Li₃TaTe₄ (I4̄3m, cubic) was studied in DFT (r2SCAN), where its ρ_calc equals 5.82 g/cc, its energy relative to competing phases equals 73 meV atom⁻¹ and its energy of cohesion equals 3.49 eV atom⁻¹. NaY2Se3 (P63/mmc) was studied in DFT (r2SCAN), where its formation enthalpy equals -1.98 eV atom⁻¹. Pt₇IrO₁₅F (P3₁, trigonal) was studied in B3LYP, where its calculated electronic band gap equals 0.85 eV. Ti₄V₂O₉ (P3̄c1, trigonal) was studied in hybrid DFT (HSE06), where its cell volume per atom equals 10.3 Å3/atom.